Simulation summary

1. silver at the Σ5 (310)[001] symmetric tilt grain boundary in fcc copper, areal solute density 1/0.81 nm⁻²: r2SCAN (remark: only its sign was checked against measurements) Rice-Wang change in work of separation per solute atom, solute left in its as-cleaved position (negative if embrittling) 0.09 eV, areal change in separation energy caused by the solute, with no solute rearrangement to other sites on the fracture surface 0.02 J/m^2